## Zr4FeZn3 (P4/mmm)
r²SCAN results
mean net atomic charge of Zr from Bader analysis: 1.16 e
mean net atomic charge of Fe from Bader analysis: -1.32 e
mean net atomic charge of Zn from Bader analysis: -1.10 e

## NbRuSi (Ima2, no. 46)
r²SCAN results
mean net atomic charge of Nb from Bader analysis: 1.24 e
mean net atomic charge of Ru from Bader analysis: -0.85 e
mean net atomic charge of Si from Bader analysis: -0.39 e

## Nb6GeSb (Pm-3, no. 200)
r²SCAN results
mean net atomic charge of Nb from Bader analysis: 0.38 e
mean net atomic charge of Ge from Bader analysis: -1.13 e
mean net atomic charge of Sb from Bader analysis: -1.18 e

## Mg7In4 (P-6m2, no. 187)
r²SCAN results
mean net atomic charge of Mg from Bader analysis: 1.41 e
mean net atomic charge of In from Bader analysis: -2.47 e

## C14H14N4O6 (P-1, no. 2)
r2SCAN+rVV10 results
mean net atomic charge of C from Bader analysis: 0.62 e
mean net atomic charge of H from Bader analysis: 0.31 e
mean net atomic charge of O from Bader analysis: -1.26 e
mean net atomic charge of N from Bader analysis: -1.37 e

## V3Mo3Ge2 (R32, no. 155)
r²SCAN results
mean net atomic charge of V from Bader analysis: 0.80 e
mean net atomic charge of Mo from Bader analysis: -0.17 e
mean net atomic charge of Ge from Bader analysis: -0.94 e

## C2H10N2OS3W (P21/c)
r2SCAN+rVV10 results
mean net atomic charge of N from Bader analysis: -1.15 e
mean net atomic charge of H from Bader analysis: 0.33 e
mean net atomic charge of W from Bader analysis: 2.11 e
mean net atomic charge of C from Bader analysis: 0.29 e
mean net atomic charge of O from Bader analysis: -1.07 e
mean net atomic charge of S from Bader analysis: -0.86 e

## Ta2NiRu5B2 (P4/mbm, no. 127)
r²SCAN results
mean net atomic charge of Ta from Bader analysis: 1.49 e
mean net atomic charge of Ni from Bader analysis: 0.00 e
mean net atomic charge of Ru from Bader analysis: -0.47 e
mean net atomic charge of B from Bader analysis: -0.31 e

## Sc3TaIr4 (I4/mmm)
r²SCAN results
mean net atomic charge of Sc from Bader analysis: 1.63 e
mean net atomic charge of Ta from Bader analysis: 1.55 e
mean net atomic charge of Ir from Bader analysis: -1.61 e

## potassium tetrachloromanganate(II) (P2_1/c, no. 14)
r2SCAN+U+rVV10 results
mean net atomic charge of K from Bader analysis: 0.87 e
mean net atomic charge of Mn from Bader analysis: 1.40 e
mean net atomic charge of Cl from Bader analysis: -0.78 e

## KCu(CO3)F (Pmc2_1, no. 26)
r2SCAN+U results
mean net atomic charge of K from Bader analysis: 0.88 e
mean net atomic charge of Cu from Bader analysis: 1.32 e
mean net atomic charge of C from Bader analysis: 2.36 e
mean net atomic charge of O from Bader analysis: -1.27 e
mean net atomic charge of F from Bader analysis: -0.76 e

## C26H40O2 (P-1, no. 2)
r2SCAN+rVV10 results
mean net atomic charge of C from Bader analysis: 0.08 e
mean net atomic charge of H from Bader analysis: 0.01 e
mean net atomic charge of O from Bader analysis: -1.16 e

## Y2Ru2Sn (C2/c)
r²SCAN results
mean net atomic charge of Y from Bader analysis: 1.61 e
mean net atomic charge of Ru from Bader analysis: -1.38 e
mean net atomic charge of Sn from Bader analysis: -0.46 e

## RbNb4Br11 (Pmma, no. 51)
r2SCAN+rVV10 results
mean net atomic charge of Rb from Bader analysis: 0.88 e
mean net atomic charge of Nb from Bader analysis: 1.37 e
mean net atomic charge of Br from Bader analysis: -0.58 e

## Er3Ir4Ge13 (Pm-3n, no. 223)
r²SCAN results
mean net atomic charge of Er from Bader analysis: 1.69 e
mean net atomic charge of Ir from Bader analysis: -1.19 e
mean net atomic charge of Ge from Bader analysis: -0.02 e

## C14H11N3O4 (P2_1, no. 4)
r2SCAN+rVV10 results
mean net atomic charge of C from Bader analysis: 0.28 e
mean net atomic charge of H from Bader analysis: 0.19 e
mean net atomic charge of O from Bader analysis: -0.89 e
mean net atomic charge of N from Bader analysis: -0.80 e

## Ca3La2Pt4 (P2_1/c, no. 14)
r²SCAN results
mean net atomic charge of Ca from Bader analysis: 1.33 e
mean net atomic charge of La from Bader analysis: 1.50 e
mean net atomic charge of Pt from Bader analysis: -1.75 e

## Y3In2Al (Cmmm, no. 65)
r²SCAN results
mean net atomic charge of Y from Bader analysis: 1.38 e
mean net atomic charge of In from Bader analysis: -1.34 e
mean net atomic charge of Al from Bader analysis: -1.44 e

## C5H12O4 (I-4, no. 82)
r2SCAN+rVV10 results
mean net atomic charge of C from Bader analysis: 0.41 e
mean net atomic charge of H from Bader analysis: 0.23 e
mean net atomic charge of O from Bader analysis: -1.21 e

## NbMo2B4 (Immm)
r²SCAN results
mean net atomic charge of Nb from Bader analysis: 1.47 e
mean net atomic charge of Mo from Bader analysis: 0.74 e
mean net atomic charge of B from Bader analysis: -0.73 e

## MgZrCdTl (Pmmm, no. 47)
r²SCAN results
mean net atomic charge of Mg from Bader analysis: 1.44 e
mean net atomic charge of Zr from Bader analysis: 1.02 e
mean net atomic charge of Cd from Bader analysis: -1.02 e
mean net atomic charge of Tl from Bader analysis: -1.44 e

## Ti5Ge4 (Pnma, no. 62)
r²SCAN results
mean net atomic charge of Ti from Bader analysis: 1.23 e
mean net atomic charge of Ge from Bader analysis: -1.53 e

## Ce3BiO4Cl4 (Pmm2, no. 25)
r2SCAN+U results
mean net atomic charge of Ce from Bader analysis: 2.13 e
mean net atomic charge of Bi from Bader analysis: 1.93 e
mean net atomic charge of O from Bader analysis: -1.31 e
mean net atomic charge of Cl from Bader analysis: -0.77 e

## Rh4PdPt4 (I4/mmm, no. 139)
r²SCAN results
mean net atomic charge of Rh from Bader analysis: 0.19 e
mean net atomic charge of Pd from Bader analysis: 0.03 e
mean net atomic charge of Pt from Bader analysis: -0.20 e